Calculated properties

Sr2Cs2AsSb (space group P4mm), neutral Cs vacancy defect (9-fold site), 24-atom cell by HSE06 (remark: doubtful: the k-mesh, or the interpolation on it, may be too coarse) => calculated widest DOS gap near the Fermi level E_F 1.548 eV